First-principles data

Formula & Space group & Case & Theory & Remark & Ionization potential (IP) [eV] \\
\hline
TlSbO4 & Cmmm, no. 65 & (010) surface, t_film = 10.8 Å & r2SCAN & - & 7.6 \\
La2CoRhO6 & R-3 & (11-20) surface, 11.2 Å film & HISS & doubtful: this k-mesh is coarse for a metal & 6.6 \\
Tl2S2Te & Cmc21, no. 36 & (110) surface, t_film = 17.8 Å & PBEsol & - & 4.5 \\
CsPb2F5 & I4/mmm, no. 139 & (100) surface, t_film = 7.1 Å & r2SCAN & doubtful: the cell's symmetry or starting geometry may have kept it from a lower structure & 5.0 \\
SrCaSi & F-43m, no. 216 & (110) surface, t_film = 12.9 Å & MS-PBEl & - & 3.0 \\
BeZnTe2 & - & thin film exposing the (010) face, film thickness ca. 8 Å, Miller–Bravais indices {11-20} in the hexagonal parent, Se substitution at the outermost Te positions & mBEEF & - & 6.0 \\
KBH4 & P42/nmc & (100) surface, 11.6 Å film & r2SCAN & - & 6.7 \\
KSnFBr2 & P21/m, no. 11 & 2D slab, 1 ML & LDA & - & 6.1 \\
KAuCl2 & P63/mmc, no. 194 & (11-20) surface, t_film = 5.0 Å & WC & - & 6.0 \\
Pb6STe5 & P-3m1, no. 164 & (10-10) surface, t_film = 7.8 Å & PBEsol & - & 4.7 \\
ordered Sn0.2Ge0.4Si0.4 & C2/m, no. 12 & (001) surface, hydrogen-terminated film, 11.0 Å thick & HSE06 & - & 4.8 \\
Pb5CdS6 & C2/m & (010) surface, 12.3 Å film & SCAN & - & 4.8 \\
ordered Rb0.5Na0.5HgBr3 & R-3, no. 148 & (11-20) surface, t_film = 14.2 Å & HSE12s+SOC & doubtful: the cells may differ in a second way, such as a distortion that only some of them made, so their differences needn't come from the stated change & 7.6 \\
Pt3TeS4Se & R3, no. 146 & 2D slab, 1 ML & r2SCAN+D3(BJ) & doubtful & 5.7 \\
Cs2CeCl6 & P-3m1, no. 164 & (0001) surface, t_film = 18.0 Å & r2SCAN & - & 7.3 \\
In2SeS & Pmn21 & sheet, 1 layer & HSE06+D3 & - & 6.6 \\